{"compound": "melt-quenched amorphous InGaZnO4 (quench rate 270 K/ps)", "system": "O atom (neighbours Zn at 1.88 Å (which has 4 O), Zn at 1.99 Å (5 O), In at 2.09 Å (6 O), In at 2.21 Å (6 O); 2.34 Å from the defect) at interstitial H (charge 0; as H on metal; nearest metals Zn at 1.8 Å, Ga at 2.0 Å, Zn at 2.7 Å, In at 3.1 Å and Ga at 3.1 Å)", "method": "r2SCAN meta-GGA", "remark": "a learned potential made the glass; the structure isn't a minimum in HSE06; this form is never the stable one in HSE06", "A_iso(¹⁷O) [MHz]": -32.0, "smallest-magnitude principal value of the ¹⁷O hyperfine tensor [MHz]": -13.9, "intermediate-magnitude principal value of the ¹⁷O hyperfine tensor [MHz]": -14.1, "largest-magnitude principal component of the oxygen-17 hyperfine interaction [MHz]": -68.1}
{"compound": "HfO2 in the tetragonal P42/nmc structure with Mg replacing 3.12% of the cations, charge-balanced by vacancies on 1.56% of the O sites", "system": "clamped to the polar phase's (111) plane at +1% biaxial strain, in its own lowest orientation, one quasi-random Hf31MgO63 cell", "method": "r2SCAN meta-GGA", "remark": "not checked against measurements; the tetragonal cell is distorted, and is tetragonal only on average", "shortest cell edge in the pseudocubic setting [Å]": 5.078, "intermediate-length cell edge in the pseudocubic setting [Å]": 5.090, "maximum pseudocubic lattice parameter [Å]": 5.213}
{"compound": "[Co(C4H2O4)(H2O)5] in aqueous solution", "system": "octahedral, quartet, ligand bound by 1 carboxyl O; ligand, in any protonation state: maleate", "method": "ωB97M-V/SMD//B3LYP-D4 with no outer waters", "IAO net charge q(Co) [e]": 1.42, "intrinsic atomic orbital charge on the maleate ligand [e]": -1.62, "average net charge per water ligand from IAO population analysis [e]": 0.04, "q_IAO(most positive H) [e]": 0.435, "spin population on Co": 2.79}
{"compound": "Ni2Si", "space_group": "Pnma", "system": "diffusion of interstitial oxygen", "method": "PBEsol on rescaled r2SCAN geometries", "remark": "not checked against measurements", "E_m along [010] (no ZPE) [eV]": 0.98, "activation energy for migration parallel to [010] including r2SCAN zero-point energy [eV]": 0.98}
{"compound": "antipolar o-ZrO2 (Pbca) with 3.12% Sr cation substitution compensated by 1.56% vacancies on the O sublattice", "system": "clamped to the polar phase's (111) plane at +1% biaxial strain, in its own lowest orientation, one quasi-random Zr31SrO63 cell", "method": "r2SCAN+rVV10", "remark": "not checked against measurements", "total energy difference with respect to the Pca2_1 ferroelectric film [meV per formula unit]": -7.2}
{"compound": "Ce:Hf0.5Zr0.5O2 in the antipolar Pbca phase, 6.25 cation% Ce", "system": "clamped to the polar phase's (001) plane at +2% biaxial strain, in its own lowest orientation, one quasi-random Hf15Zr15Ce2O64 cell", "method": "DFT (PBEsol)", "remark": "not checked against measurements", "calculated E_gap (counting any defect levels) [eV]": 2.16}
{"compound": "the reaction CHNH* → CNH* + H* on Al-terminated RuAl(100)", "method": "r2SCAN+rVV10//rev-vdW-DF2", "remark": "the same calculation in rev-vdW-DF2 missed its lab check", "energy barrier for the surface reaction from the adsorbed initial state [eV]": 1.05}
{"compound": "amorphous oxide of In and Zn in the atomic ratio 5:1", "system": "Zn atom (bonded to 5 O; 2.87 Å from the defect) at an O vacancy holding one H (charge +1; as H on metal; the missing O was bonded to 4 In; nearest metals In at 2.2 Å, In at 2.3 Å, In at 2.5 Å, In at 2.7 Å and Zn at 2.9 Å)", "method": "LAK on r2SCAN geometries", "remark": "such values missed their lab check; a learned potential made the glass; the sign means little, as η is near 1", "⁶⁷Zn C_Q [MHz]": 25.4}
{"compound": "the gas-phase reaction Hf(MeCp)2(CH3)2 + HOSiH2OSiH2OH → Hf(OSiH2OSiH2OH)(MeCp)(CH3)2 + MeCpH", "system": "path: direct proton transfer from the second OH; second reactant: a molecular model of a pair of neighbouring silanols; surface modeled: silica; MeCpH: 1-methylcyclopentadiene", "method": "PW6B95-D3(BJ)//ωB97X-D3(BJ)", "remark": "not checked against measurements; part of the path wasn't followed, so the barrier may be higher", "ΔH_TS (298 K, singlet, step 1 of 2, vs. separated reactants) [kJ mol⁻¹]": 65.4}
{"compound": "monoclinic P21/c HfO2 doped with 6.25% Ti on the cation sites", "system": "clamped to the polar phase's (001) plane at +1% biaxial strain, in its own lowest orientation, one quasi-random Hf30Ti2O64 cell", "method": "r2SCAN+rVV10", "mean net Bader charge of Ti [e]": 2.35, "mean net Bader charge of Hf [e]": 2.72, "mean net Bader charge of O [e]": -1.35}
{"compound": "ZrO2 with the monoclinic P21/c structure, Zn acceptors on 3.12% of the cation sublattice, O-site vacancies (1.56%) providing charge compensation", "system": "stress-free, one quasi-random Zr31ZnO63 cell", "method": "r2SCAN+rVV10", "remark": "not checked against measurements", "Hill bulk modulus, B_H [GPa]": 174, "isotropic aggregate shear modulus, (G_V + G_R)/2 [GPa]": 88}
{"compound": "SiO2 on a Si(001) substrate (model #2)", "system": "Si dangling bond (backed by three Si, a model of the Pb1 centre) near the interface, 1.1 Å into the Si from interface 2", "method": "r2SCAN meta-GGA", "remark": "one site in one model; shallow levels aren't counted", "single stable charge state over the full range of E_F in the Si gap [e]": 0.00}
{"compound": "TiSi2", "space_group": "Fddd", "system": "randomly placed Si atoms on Ti sites, 11.9 per 100 lattice sites, or 36% of the Ti sites", "method": "r2SCAN on PBEsol geometries", "remark": "the lattice partly rebuilt itself on relaxing; a cell changed shape, which a film might not allow; not fully relaxed", "g(E_F), electronic density of states per atom at the Fermi level [states/(eV atom)]": 0.37}
{"compound": "bare Ir(111) surface", "system": "Co atom (in C5H5Co; bonded to 5 C, and to 3 Ir of the surface) of reacted CoCp(CO)2 (split into C5H5Co (on Ir) and 2 × CO (on Ir)), coverage 0.98 per nm²", "method": "r2SCAN ΔSCF on r2SCAN+rVV10 geometries", "remark": "its lab check passed, but had no case like this; its calibration, in a metal, may not carry over; other products may be lower; less sure for a transition metal in a compound", "Co 2p3/2 core-level binding energy (CLBE, Fermi-level reference, aligned to one measured peak) [eV]": 778.44}
{"compound": "interstitial H near the interface in model 2 of a-SiO2 on a-InGaZnO4", "system": "0.9 Å into the amorphous SiO2 from interface 2, bonded to 1 O at charge +1, bonded to 1 Zn at charge -1", "method": "TASK", "remark": "one site in one model; its depth differs with its charge; the same calculation in HSE06 missed its lab check", "defect level (+1/-1) above E_V of a-InGaZnO4 [eV]": 2.46}
{"compound": "gaseous SnMe2Br2⁺", "system": "doublet, cation of: dibromodimethyltin", "method": "ωB97X-D3(BJ)", "vibrational zero-point energy [eV]": 2.035}
{"compound": "amorphous phase of In-Ga-Zn-O with 3:1:2 cation stoichiometry", "system": "H atom (neighbours Zn at 1.65 Å (which has 3 O), Zn at 1.72 Å (3 O); nearest O at 2.82 and 2.86 Å) at an O vacancy holding one H (charge +1; as H on metal; the missing O was bonded to 1 In, 1 Ga and 2 Zn; nearest metals Zn at 2.0 Å, Zn at 2.0 Å, In at 2.5 Å, Ga at 2.9 Å and Ga at 3.2 Å)", "method": "r2SCAN meta-GGA", "remark": "such values missed their lab check, which had only other elements; a learned potential made the glass", "²H quadrupole coupling constant C_Q [MHz]": 0.046, "quadrupole asymmetry parameter η": 0.80}
{"compound": "elementary step CHCO* + * → CHC* + O* on Ru(10-11)", "method": "r2SCAN+rVV10//rev-vdW-DF2", "remark": "the same calculation in rev-vdW-DF2 missed its lab check", "energy barrier for the surface reaction from the adsorbed initial state [eV]": 0.88}
{"compound": "aqueous conversion of [Co(OH)(H2O)5]²⁺ (octahedral, singlet) to [Co(OH)(H2O)5]²⁺ (octahedral, quintet)", "method": "ωB97M-V/SMD//B3LYP-D4 with no outer waters", "remark": "not checked against measurements", "standard free energy change ΔG° at 25 °C [kJ mol⁻¹]": 6.7}
{"compound": "freestanding (001)-oriented monoclinic Hf0.5Zr0.5O2 (P21/c) thin film with a thickness of 6 cation layers", "system": "Hf and Zr in alternate planes, with 3 H2O taken up on each face per 27 Å² cell", "method": "HSE06 on r2SCAN+rVV10 geometries", "remark": "not checked against measurements; some molecules are loosely bound and turn easily; sensitive to the arrangement of H; the k-mesh can miss a band edge", "electron affinity from the bulk band edge for the surface with the higher vacuum level [eV]": 1.25, "EA (bulk band edge, lower-vacuum-level surface) [eV]": 1.01}
{"compound": "a-TiO2 with an OH site density of 4.1 sites/nm²", "system": "reaction O-H* + MoO2Br2 → O-MoOBr2(OH)*, 1.46 nm² cell, gas at 10 Pa", "method": "transition-state theory on ωB97M-V//r2SCAN+rVV10", "remark": "r2SCAN+rVV10 missed its lab check on sticking probabilities; a higher saddle may lie on the way; an unconfirmed saddle; from a constrained structure, not a true saddle; one patch of a glass that a learned potential made; with estimated vibrations", "log k (base 10, k in s⁻¹) for the surface reaction from the adsorbed state at 250 °C": 2.7}
{"compound": "bond scission step CH3C(CH2)(CH3)N* → CH3C(CH2)CH3* + N* on the Mo/N-terminated (001) facet of β-Mo2N", "method": "harmonic transition-state theory on optB88-vdW//rev-vdW-DF2", "remark": "the same calculation in rev-vdW-DF2 missed its lab check on barriers", "log10(k_f/s⁻¹) at 200 °C": 6.0, "log10(k_f/s⁻¹) at 300 °C": 7.4, "log10(k_f/s⁻¹) at 400 °C": 8.4, "log10(k_rev/s⁻¹) at 300 °C, per site at unit coverages": 2.7}
{"compound": "cubic perovskite TiSrO3", "system": "yttrium dopant on a titanium site", "method": "r2SCAN with HSE06 band edges + a polaron self-interaction correction", "remark": "such peaks were too low in GaN; this method missed its lab check on levels", "peak emission energy E_em for electron capture at charge 0 (if radiative) [eV]": 1.76}
{"compound": "thiophene adsorbed on bare RuO2(110)", "system": "coverage 0.85 per nm², intact", "method": "r2SCAN+rVV10", "remark": "the slab's magnetism is unchecked; the slab's magnetism is probably much exaggerated", "surface deformation energy [eV]": 2.41, "molecular deformation energy on adsorption [eV]": 3.59, "interaction energy between the distorted adsorbate and distorted surface [eV]": -8.25, "ΔE_c,nl on adsorption (nonlocal dispersion term) [eV]": -0.61}